Calculations on p-type conduction in Hg2MgSe2S (space group No. 36) with r2SCAN + SOC (remark: The undoped crystal's own electrons and holes change the coefficient by 10 μV/K or more up to 10¹⁸ per cm³ at 900 K, and the second set's often at heavier doping and lower temperature too. Those values hang on the gap, and on giving electrons and holes the same relaxation time. r2SCAN usually makes a gap too narrow. HSE06 gives these bands a gap of 1.21 eV) yield a Seebeck coefficient at 900 K (doping 1e+18 per cm³) of 201 μV/K, a Seebeck coefficient at 900 K (doping 1e+19 per cm³) of 496 μV/K, a Seebeck coefficient at 900 K (doping 1e+20 per cm³) of 312 μV/K and a Seebeck coefficient at 900 K (doping 1e+21 per cm³) of 148 μV/K.